Computed values

scalar-relativistic CCSD(T) gives a neutral Sc atom interacting with a neutral Rh atom in vacuum (lowest-energy state found, classical scattering from the repulsive branch, as a function of c.m. collision energy) (remark: not checked against measurements) a MTCS at 100 eV of 3.67 Å², a MTCS at 300 eV of 2.38 Å², a MTCS at 1000 eV of 1.34 Å² and a MTCS at 3000 eV of 0.680 Å².